{"compound": "MnNbSe4", "space_group": "C2/m", "method": "r2SCAN+rVV10", "second-order elastic constant C11 [GPa]": 42.6, "second-order elastic constant C12 [GPa]": 22.9, "second-order elastic constant C13 [GPa]": 24.0, "second-order elastic constant C22 [GPa]": 103, "second-order elastic constant C23 [GPa]": 19.1, "second-order elastic constant C33 [GPa]": 76.1}
{"compound": "LaScAu2", "space_group": "P4/mmm", "method": "DFT-r2SCAN", "second-order elastic constant C11 [GPa]": 116, "second-order elastic constant C12 [GPa]": 69.5, "second-order elastic constant C13 [GPa]": 73.5, "second-order elastic constant C33 [GPa]": 164, "second-order elastic constant C44 [GPa]": 29.8, "second-order elastic constant C66 [GPa]": 42.9}
{"compound": "SrZrAs2", "space_group": "R-3m", "method": "r2SCAN+rVV10", "second-order elastic constant C11 [GPa]": 136, "second-order elastic constant C12 [GPa]": 35.9, "second-order elastic constant C13 [GPa]": 49.7, "second-order elastic constant C33 [GPa]": 132, "second-order elastic constant C44 [GPa]": 63.9, "second-order elastic constant C14 [GPa]": 22.9}
{"compound": "LuMoO4Cl", "space_group": "P-1", "method": "DFT-r2SCAN", "second-order elastic constant C44 [GPa]": 31.1, "second-order elastic constant C55 [GPa]": 23.2, "second-order elastic constant C66 [GPa]": 46.2, "second-order elastic constant C14 [GPa]": -3.7, "second-order elastic constant C15 [GPa]": -9.1, "second-order elastic constant C16 [GPa]": 13.8}
{"compound": "C2H10CeCl3O3", "space_group": "P-1", "method": "r2SCAN+rVV10", "second-order elastic constant C45 [GPa]": -1.9, "second-order elastic constant C46 [GPa]": 0.0, "second-order elastic constant C56 [GPa]": 2.2}
{"compound": "Tl2U3O8(IO3)4", "space_group": "P-1", "method": "DFT-r2SCAN", "second-order elastic constant C44 [GPa]": 15.7, "second-order elastic constant C55 [GPa]": 18.4, "second-order elastic constant C66 [GPa]": 14.2, "second-order elastic constant C14 [GPa]": -3.1, "second-order elastic constant C15 [GPa]": -5.5, "second-order elastic constant C16 [GPa]": 5.8}
{"compound": "Ni3PdGe4", "space_group": "Pm", "method": "DFT-r2SCAN", "second-order elastic constant C11 [GPa]": 221, "second-order elastic constant C12 [GPa]": 138, "second-order elastic constant C13 [GPa]": 105, "second-order elastic constant C22 [GPa]": 185, "second-order elastic constant C23 [GPa]": 114, "second-order elastic constant C33 [GPa]": 195}
{"compound": "Mn5Ti(PO4)6", "space_group": "P1", "method": "r2SCAN+U", "second-order elastic constant C11 [GPa]": 223, "second-order elastic constant C12 [GPa]": 99.7, "second-order elastic constant C13 [GPa]": 94.3, "second-order elastic constant C22 [GPa]": 228, "second-order elastic constant C23 [GPa]": 86.0, "second-order elastic constant C33 [GPa]": 182}
{"compound": "LiAlSi2O6·H2O", "space_group": "P1", "method": "DFT-r2SCAN", "second-order elastic constant C24 [GPa]": -10.9, "second-order elastic constant C25 [GPa]": 3.5, "second-order elastic constant C26 [GPa]": -1.8, "second-order elastic constant C34 [GPa]": -3.9, "second-order elastic constant C35 [GPa]": 1.3, "second-order elastic constant C36 [GPa]": -0.7}
{"compound": "Ho3PON4", "space_group": "I4/mcm", "method": "DFT-r2SCAN", "second-order elastic constant C11 [GPa]": 330, "second-order elastic constant C12 [GPa]": 109, "second-order elastic constant C13 [GPa]": 127, "second-order elastic constant C33 [GPa]": 385, "second-order elastic constant C44 [GPa]": 154, "second-order elastic constant C66 [GPa]": 126}
{"compound": "C14H14N4O6", "space_group": "P-1", "method": "r2SCAN+rVV10", "second-order elastic constant C11 [GPa]": 22.0, "second-order elastic constant C12 [GPa]": 14.3, "second-order elastic constant C13 [GPa]": 11.6, "second-order elastic constant C22 [GPa]": 21.9, "second-order elastic constant C23 [GPa]": 10.2, "second-order elastic constant C33 [GPa]": 20.8}
{"compound": "Sc5Cu4In", "space_group": "P4/mmm", "method": "DFT-r2SCAN", "second-order elastic constant C11 [GPa]": 135, "second-order elastic constant C12 [GPa]": 64.1, "second-order elastic constant C13 [GPa]": 71.3, "second-order elastic constant C33 [GPa]": 128, "second-order elastic constant C44 [GPa]": 57.9, "second-order elastic constant C66 [GPa]": 53.2}
{"compound": "LaMn6GaGe5", "space_group": "Amm2", "method": "DFT-r2SCAN", "second-order elastic constant C44 [GPa]": 52.6, "second-order elastic constant C55 [GPa]": 52.5, "second-order elastic constant C66 [GPa]": 67.0}
{"compound": "Rh4CuIn3", "space_group": "P4/mmm", "method": "DFT-r2SCAN", "second-order elastic constant C11 [GPa]": 293, "second-order elastic constant C12 [GPa]": 93.8, "second-order elastic constant C13 [GPa]": 148, "second-order elastic constant C33 [GPa]": 242, "second-order elastic constant C44 [GPa]": 99.0, "second-order elastic constant C66 [GPa]": 42.2}
{"compound": "C12H12CuN12", "space_group": "C2/c", "method": "r2SCAN+rVV10", "second-order elastic constant C46 [GPa]": -0.9}
{"compound": "NiAuBi3", "space_group": "P21/m", "method": "r2SCAN+rVV10", "second-order elastic constant C11 [GPa]": 111, "second-order elastic constant C12 [GPa]": 52.7, "second-order elastic constant C13 [GPa]": 47.5, "second-order elastic constant C22 [GPa]": 76.3, "second-order elastic constant C23 [GPa]": 42.9, "second-order elastic constant C33 [GPa]": 74.6}